Crystal	Space group	Theory	Near-Fermi-level density of states (DOS, window half-width ≈ 0.4 eV) [states/eV per atom]
TaSiAs	P4/nmm	AM05	0.236